{"formula": "Ca₃NSb", "sg": "Pm3̄m, cubic", "xc": "phonons at Γ and the response to a field (r2SCAN)", "static permittivity, as AMSET was given it": 23.1, "polar phonon's effective energy [meV]": 37}
{"formula": "Cd₂IP", "sg": "I4̄2d, tetragonal", "xc": "phonons at Γ and the response to a field (r2SCAN)", "static permittivity, as AMSET was given it": 12.0, "polar phonon's effective energy [meV]": 13}